Simulation summary

compound & symmetry & system & method & remark & result \\
\hline
ordered Sb$_{2}$S$_{0.5}$Se$_{2.5}$ & - & neutral Se vacancy (V$_\text{Se}$) (site 2 of 3) in a sheet, 20 atoms/cell & PBEsol & - & height difference Δz between the highest and lowest atoms 6.740 Å; mean radial displacement of the defect's first coordination shell (positive outward) -0.068 Å; largest atomic shift in the host crystal 0.143 Å \\
HfSeTe & P3m1 & 2D sheet, 2L & PBE+D3(BJ) & doubtful & WF 4.84 eV \\
L12 VPt$_{3}$ & - & (111)-oriented surface, film thickness 8.9 Å & PET-OMat-S (machine-learned potential) & - & γ$_{surf}$ 1.56 J/m2 \\
Cu2GaAlO4 & P-3m1 & (11-20) surface, 7.4 Å film & MACE-MPA-0 (machine-learned potential) & - & γ$_{surf}$ 1.06 J/m2 \\
TaMoSe4 & Cm & - & r²SCAN & - & density of electronic states g(E) within roughly 0.2 eV on either side of the Fermi level 0.499 states/eV per atom \\
ordered WTe$_{1.5}$S$_{0.5}$ & Cm & 2D sheet, 2L & r²SCAN+rVV10 & doubtful & EA 3.82 eV \\
Sc$_{2}$YN$_{3}$ & I4/mmm & (110)-oriented surface, film thickness 9.3 Å & PBE & doubtful: it includes the strain energy of another functional's geometry & γ$_{surf}$ 0.99 J/m2 \\
PtNiZn2 & Pmmm & - & r²SCAN & - & density of electronic states g(E) within roughly 0.2 eV on either side of the Fermi level 0.245 states/eV per atom \\
Mg4ZnO5 & Immm & (001) surface, 22.1 Å film & HSE06@PBE & - & EA 2.27 eV \\
Y$_{2}$Sc$_{3}$N$_{5}$ & I4/mmm & - & PBEsol & - & calculated E$_{LUMO}$ − E$_{HOMO}$ 0.000 eV \\
Li$_{2}$VO$_{3}$ & Cc & - & PBE & - & max. atomic spin moment m$_{s}$ 0.814 μ_B \\
Al$_{2}$InGa$_{3}$Sb$_{6}$ & Cm & - & PBEsol & - & bulk modulus 50 GPa \\